compound & space group & case & method & remark & result & experiment \\
\hline
CrYGe2 & Cmcm & - & PET-OMat-S (machine-learned potential) & - & V/N 20.0 Å3/atom & - \\
RuRhAl2 & P4/mmm & - & PET-OMat-S (machine-learned potential) & - & V/N 13.5 Å3/atom & - \\
GeSiP2 & Cm & +3% biaxial strain in the (010) plane & WC & - & average DOS within approximately ±0.2 eV of the Fermi level 0.204 states/eV per atom; mean Fermi speed 12.41 10⁵ m/s & - \\
cubic cesium lead bromide & - & - & r²SCAN & doubtful: it includes the strain energy of another functional's geometry & energy relative to the Pnma phase 22.41 meV atom⁻¹ & - \\
beta-MgCl2 & P-3m1 & - & PBE+D3(BJ) & - & formation enthalpy -2.02 eV atom⁻¹ & MgCl2 (CdCl2 type, R-3m): formation enthalpy -642 kJ/mol \\
NaCl-type chromium monocarbide & - & - & GGA-PBEsol & - & average DOS within approximately ±0.4 eV of the Fermi level 1.043 states/eV per atom & - \\
GaSc2N3 & C2/m & constrained to the Sc2InN3 lattice & revPBE & - & theoretical min. direct gap 1.069 eV & - \\
CuAgO & Cmme & P = 2.5 GPa & GW (G0W0 from PBE) & doubtful: the gap is so narrow that the bands may be crossed or inverted & theoretical band gap E_g 0.14 eV & - \\